Calculated properties

According to r²SCAN+rVV10, a surface Ir atom (bonded to 9 Ir, and to C of the adsorbate; 0.1 Å above the adsorbate-free surface's top heavy atom) beside intact adsorbed CoCp(CO)2 on uncovered (111) face of iridium (at a coverage of 0.98/nm²) (remark: partly dissociated, with a bond stretched by over 18%; at best metastable, as a reacted form is lower) has a length of the shortest iridium–iridium bond of 2.67 Å, a longest Ir–Ir bond of 2.79 Å and a length of the Ir-C bond to the adsorbed species of 2.11 Å.